Simulation summary

Compound	Space group	System	Functional	Remark	Result
ruthenium cobalt iridium silicide (Ru2CoIrSi8)	R-3m, rhombohedral	-	SevenNet-0 (machine-learned potential)	-	C11 150.9 GPa; C12 159.2 GPa; C13 171.1 GPa; C33 263.9 GPa; C44 16.74 GPa
intermetallic MnHg3	P4/mmm, tetragonal	-	PET-OMat-S (machine-learned potential)	-	E_form 0.29 eV/atom
zinc-blende SnC	F-43m, cubic	-	GGA-PBEsol	-	average volume per atom 15.9 Å3/atom
intermetallic CaMg2Bi2	P-3m1, trigonal	-0.5% biaxial strain in the (0001) plane	PET-OMAD-S (machine-learned potential)	without LO-TO splitting	highest-frequency Γ mode without LO–TO splitting 233 cm-1
MoSiC2	P3m1, trigonal	-	RPBE	doubtful: it includes the strain energy of another functional's geometry	E_form 0.19 eV/atom
GeSi2C2Sn	Cm	-	GGA-PBE	-	lattice constant a 11.51 Å; b-axis length 3.485 Å; lattice constant c 5.102 Å; mass density 4.844 g cm⁻³; average nearest-neighbor distance 2.036 Å; lattice angle β of the conventional cell 114.5 degrees
intermetallic TiW	Cmmm, orthorhombic	-1% biaxial strain in the (001) plane	GGA-PBEsol	-	lowest Γ-point phonon frequency excluding acoustic modes (imaginary reported as negative) 153.8 cm-1
CrNiSe2	P-3m1	-	PET-OMat-S (machine-learned potential)	-	average volume per atom 16.7 Å3/atom
ordered Ta0.5Nb0.5N	P-6, hexagonal	+2.25% shear strain between [11-20] and [1-100]	r2SCAN+SOC	-	density of states N(E) averaged over approximately EF ± 0.4 eV 0.114 states/eV per atom
ordered Sn0.3Si0.7	R3m, rhombohedral	-	GGA-PBEsol	-	lattice constant a 4.077 Å; lattice constant c 50.03 Å; mass density 3.824 g cm⁻³; average nearest-neighbor distance 2.414 Å; minimum first-shell distance around Si 2.330 Å; longest Si–X distance (X = first-shell neighbor) 2.597 Å
intermetallic Fe4CoPd5	P4/mmm, tetragonal	-	r²SCAN	-	total magnetic moment per atom 1.61 Bohr magnetons per atom
GaIn2BN4	Pm, monoclinic	-	HSE	-	calculated smallest valence-to-conduction band gap at the same k-point 1.442 eV